Simulation summary

Hf2TaNbCr8 (P-4m2) was studied in MACE-MPA-0 (machine-learned potential), where its V/N equals 14.6 Å3/atom.